crystal, symmetry, case, method, remark, result
K4Ca2Cd2Bi3Sb, Fmm2, -, DFT-r2SCAN, doubtful, hole mass (harmonic mean over directions) 0.261 m_e
tetragonal ordered Mg0.5Cd0.5GeAs2, "I-4, #82", -, PET-OMat-S (machine-learned potential), -, energy of formation -0.2 eV per atom
tetragonal ordered Mg0.5Zn0.5Te, "P-4m2, #115", under biaxial strain of -1.5% in the (001) plane, r2SCAN+D4, without LO-TO splitting, top optical phonon 313 cm⁻¹
rhombohedral Sn2GePb7, "R3m, #160", -, DFT-PBEsol, -, density 7.717 g/cm³; mean distance to the nearest neighbour 2.879 Å; lattice constant a 4.739 Å; lattice constant c 58.43 Å; mean distance from the Pb site to its 4 nearest neighbours 2.924 Å